First-principles data

gaseous RuBr(CO)3, name: bromotricarbonylruthenium; ωB97X-D3(BJ); largest carbon–ruthenium–carbon bond angle 174 degrees